DFT results

tetragonal HfO₂:Gd,Ta (P42/nmc, 12.5% Gd and 12.5% Ta relative to all cations), cell and ions relaxed to zero stress, single Hf₂₄Gd₄Ta₄O₆₄ SQS cell
functional: DFT (PBEsol)
remark: the same calculation in r2SCAN+rVV10 missed its lab check; the tetragonal cell is distorted, and is tetragonal only on average
mean static relative permittivity at constant strain: 46.5
smallest principal component of the clamped static dielectric tensor: 27.8
ε2^S (static, ε1^S ≤ ε2^S ≤ ε3^S, principal values): 45.8
maximum principal value of the clamped static dielectric tensor (constant strain): 65.9

amorphous In-Ga-Zn oxide (In:Ga:Zn = 4:2:3), In atom (bonded to 5 O; 2.71 Å from the defect) at interstitial H (charge -1; as a hydroxyl; nearest metals In at 2.6 Å, In at 2.7 Å, In at 3.0 Å, Zn at 3.0 Å and In at 3.2 Å)
functional: HSE06 on r²SCAN geometries
remark: such values missed their lab check, which had only other elements; a learned potential made the glass; metals trap two of the electrons, and in HSE06 such forms are almost never as stable as charge +1
indium-115 quadrupolar coupling C_Q: 277 MHz

Si3N4, recoiling Si atom, β-Si3N4 structure, bonded to 4 N, 182-atom cell at 0 K, kicked along [-0.23 -0.31 0.54 1], 41° from pointing at a bonded neighbour, on a line that passes 0.8 Å from the N atom 3.8 Å ahead, one trajectory after a recoil of 56.3 eV
functional: DFT (r2SCAN)
remark: not checked against measurements
trajectory's peak potential energy above that of the defect-free crystal: 41.44 eV

tetragonal (P42/nmc) ZrO2 with Si on 6.25% of the cation sites, with the dopants filling adjacent cation planes in turn, normal to the polar phase's b axis, stress-free, Zr30Si2O64 cell
functional: r²SCAN+rVV10
Z*(Si), mean: 3.73 e
Z*(Zr), mean: 5.43 e
Z*(O), mean: -2.66 e

near-interface O vacancy with 2 N substituting for 2 adjacent O in model 2 of a-SiO₂ on a-InGaZnO₄, 0.5 Å into the a-InGaZnO₄ from interface 2
functional: hybrid DFT (HSE06)
remark: one site in one model; the defect moves or rebonds away from this site
net spin magnetic moment in charge state -1: 1 Bohr magnetons
largest atomic Hirshfeld spin population, on N, charge state -1: 0.77 Bohr magnetons

a-Ir₆₅N₃₅, melt-and-quench method
functional: DFT (PBEsol)
remark: some light atoms bonded to each other; partly a metal with trapped N2 molecules; its elements have begun to separate, so it may depend on the cell's size; not fully relaxed; a learned potential made the glass
DOS at the Fermi level: 0.72 states/(eV atom)

aqueous [Ti(C₃H₆NO₂)(OH)₃(H₂O)] complex, octahedral, singlet, ligand bound by 1 amine N and 1 carboxyl O; ligand, in any protonation state: L-alaninate
functional: ωB97M-V/SMD//B3LYP-D4 with 12 explicit outer waters
total intrinsic atomic orbital (IAO) charge on the outer waters: 0.00 e

Al,Sc-codoped polar orthorhombic (Pca2_1) HfO₂ with Al on 3.12% and Sc on 3.12% of the cation sites and compensating vacancies on 1.56% of the O sites, zero pressure, single Hf₃₀AlScO₆₃ SQS realization, uniform (no nucleation or domain walls) switching via Pbcm with through-plane O displacement past the cations
functional: DFT (r2SCAN)
remark: the same calculation in r2SCAN+rVV10 missed its lab check; real films switch at far lower fields
homogeneous-switching coercive field from the path's steepest slope, forward: 20.6 MV/cm
backward-switching intrinsic Ec, from the steepest gradient of the energy–polarization path: 15.6 MV/cm

surface step SiI₂OC(CH₃)(CHC(CH₃)(O))* → SiIOC(CH₃)(CHC(CH₃)(O))* + I* on the Si-terminated NiSi₂(111) surface
functional: optB88-vdW//rev-vdW-DF2
remark: the same calculation in rev-vdW-DF2 missed its lab check
forward activation barrier from the adsorbed reactant: 0.55 eV

SiMe4 adsorbed on bare CoSi2(111), ending in a Si-Co-Si trilayer, molecular adsorbate, areal density 0.91 nm⁻²
functional: r²SCAN+rVV10
nearest nonbonded approach of adsorbate H to surface Si: 3.13 Å

alpha-quartz SiO₂, Li interstitial, total magnetic moment 0 μB for q = +1 and 1 μB for q = 0
functional: DD-r²SCAN
remark: one charge is never the lowest (negative U)
transition level ε(1+/0) measured from the VBM: 9.26 eV
transition level ε(1+/0) measured down from the CBM: 1.32 eV

amorphous oxide of In and Ga in the atomic ratio 1:1, Ga atom (bonded to 5 O; 3.81 Å from the defect) at an O vacancy holding one H (charge +1; as H on metal; the missing O was bonded to 1 In and 2 Ga; nearest metals Ga at 1.8 Å, In at 2.0 Å, Ga at 2.7 Å, Ga at 3.0 Å and In at 3.2 Å)
functional: LAK on r²SCAN geometries
remark: such values missed their lab check; a learned potential made the glass
⁷¹Ga NMR quadrupolar coupling parameter C_Q: -15.5 MHz

gas-phase dissociation GaMe2(SiMe3)⁻ → GaMe(SiMe3) + CH3⁻
functional: ωB97M-V//ωB97X-D3(BJ)
remark: not checked against measurements
E_diss at 0 K: 3.23 eV

conversion of MoCl₅(g) + 5/6 B₂H₆(g) into Mo(s) + 5/3 BCl₃(g) + 5/2 H₂(g)
functional: ωB97M(2) with measured sublimation enthalpies
remark: the same calculation in ωB97M-V missed its lab check
ΔrH(298 K): -3.01 eV

amorphous oxide of In and Ga in the atomic ratio 3:1, Ga atom (with a share of the trapped electrons; neighbours O at 1.86, 1.87 and 1.99 Å; nearest metal In at 2.79 Å; 1.6 Å from the defect) at an O vacancy (charge 0; the missing O was bonded to 3 In and 1 Ga; nearest metals Ga at 1.6 Å, In at 1.9 Å, In at 2.4 Å, In at 2.5 Å and In at 3.7 Å)
functional: LAK on r²SCAN geometries
remark: such values missed their lab check; a learned potential made the glass
⁷¹Ga NMR quadrupolar coupling parameter C_Q: 20.6 MHz
electric-field-gradient (EFG) asymmetry η: 0.74

polar orthorhombic (Pca21) ZrO₂ with Ca on 3.12% of the cation sites and compensating vacancies on 1.56% of the O sites, biaxially strained (-1%) (111) film, single Zr₃₁CaO₆₃ SQS, coherent polarization reversal, O-crossing path through Pbcm (cation planes traversed)
functional: HSE06 on r²SCAN+rVV10 geometries
computed band-gap energy (at the transition state): 4.75 eV

two-atom system of uncharged Ga and W in free space, lowest electronic state found, head-on collision, vs. center-of-mass energy
functional: scalar-relativistic MP2
remark: not checked against measurements; lacks spin-orbit coupling, which matters here
classical turning point at 1 eV: 1.961 Å
classical turning point at 3 eV: 1.843 Å
classical turning point at 30 eV: 1.380 Å
classical turning point at 100 eV: 1.113 Å

Rh (Fm3̄m), O on an interstitial site at the 90° (edge) 1/2⟨110⟩ dislocation, b = 1/2⟨110⟩, ξ ∥ ⟨112⟩, (111) glide plane, defect repeated periodically every 9.3 Å along the line
functional: r²SCAN on PBEsol geometries
remark: this method missed its lab check in other metals
segregation energy to the dislocation, sign chosen so that positive means attraction: 1.37 eV

rutile TiO₂ with 1 Ti replaced by Ca and 2 interstitial hydrogen in a supercell of 16 formula units, most stable configuration found, fully relaxed cell, P1 symmetry
functional: DFT (PBEsol)
remark: not checked against measurements; the rutile cell can't hold a distortion that may lower it
lowest zone-center optical phonon frequency of the 50-atom cell without LO-TO splitting: 66 1/cm
frequency of the hardest optical Γ mode in the 50-atom cell with no LO-TO correction: 3258 1/cm

β-Ga₂O₃, substitutional Mg on the Ga site neighboring substitutional N on the O site, lowest-energy configuration for each charge state
functional: DD-r²SCAN
remark: the supercell may bias an open shell's anisotropy; not checked against measurements
gradient of formation energy against tensile biaxial strain, (001) plane, charge +3, p-type limit (EF at VBM): -67 meV/%
formation energy strain slope, uniaxial tension ∥ [100], q = +3, EF − E_VBM = 0: 53 meV/%

crystalline HfF₄ (C2/c), etch reaction HfF4(s) + 3 CH4(g) → HfF(CH3)3(g) + 3 HF(g)
functional: HSE06-D3(BJ)//r²SCAN+rVV10
remark: only r2SCAN+rVV10 has a lab check's verdict
overall reaction energy, normalized per atom removed: 9.24 eV

oxygen vacancy with incorporated nitrogen near the interface between amorphous Al₂O₃ and the amorphous InGaZnO₄ beneath it, 0.2 Å into the a-InGaZnO₄ from interface 1
functional: hybrid DFT (HSE06)
remark: one site in one model; this method missed its lab check
isotropic hyperfine coupling constant A_iso of the 14N nucleus with the most spin density, charge state 0: 27.7 MHz

amorphous Al₂O₃ with 7.2×10¹⁴ OH/cm², methoxytrimethylsilane adsorbed, supercell area of 1.11 nm²
functional: ωB97M-V//r²SCAN+rVV10
remark: not checked against measurements; one patch of a glass that a learned potential made; the slab has a lower form
molecular adsorption energy (negative if bound): -1.28 eV

gas-phase dissociative electron attachment e⁻ + Et2O → CH3CHOCH2CH3 + H⁻, parent molecule: diethyl ether
functional: r²SCAN-D4//ωB97X-D3(BJ)
remark: not checked against measurements
thermodynamic energy threshold E_thr at 0 K: 3.09 eV